First-principles data

## non-crystalline InGaZnO4, O atom (bonded to 2 In and 2 Zn; 3.12 Å from the defect) at interstitial H (charge +1; as a hydroxyl; nearest metals Ga at 2.3 Å, Zn at 2.4 Å, Zn at 2.6 Å, In at 2.8 Å and In at 2.8 Å)
DFT-r2SCAN results
remark: not checked against measurements; a learned potential made the glass; includes a lasting rearrangement of the glass; without the cell's charged background, about 0.2 eV higher per unit of positive charge; with the core hole its sign may differ
O 1s XPS binding energy shift (initial-state approximation) referenced to the mean of all O sites in the defect-free film: -0.53 eV
initial-state contribution to the O 1s binding energy shift, referenced to the same atom with no defect present: -0.45 eV